DFT results

## HfZrFe<sub>2</sub>Cu in No. 9
r2SCAN results
mass per unit volume: 9.711 g/cm^3
average nearest-neighbor distance: 2.392 Å
cell length a: 8.815 Å
b: 4.916 Å
c-axis length: 7.323 Å
conventional unit-cell parameter β: 106.5 deg

## VCu7Ru in Imm2
r2SCAN results
mass per unit volume: 9.128 g/cm^3
average nearest-neighbor distance: 2.399 Å
cell length a: 3.674 Å
b: 7.866 Å
c-axis length: 7.515 Å
average nearest-neighbor distance around Ru (CN = 12): 2.596 Å

## Pb<sub>8</sub>Se<sub>3</sub>TeS<sub>4</sub> in No. 6
r2SCAN results
mass per unit volume: 7.750 g/cm^3
average nearest-neighbor distance: 2.977 Å
cell length a: 8.660 Å
b: 6.159 Å
c-axis length: 9.656 Å
conventional unit-cell parameter β: 116.6 deg

## Ti<sub>3</sub>Fe<sub>3</sub>AsP<sub>2</sub> in No. 189
r2SCAN results
mass per unit volume: 6.619 g/cm^3
average nearest-neighbor distance: 2.367 Å
cell length a: 5.950 Å
c-axis length: 3.666 Å
average nearest-neighbor distance around P (CN = 9): 2.449 Å
average nearest-neighbor distance around As (CN = 9): 2.442 Å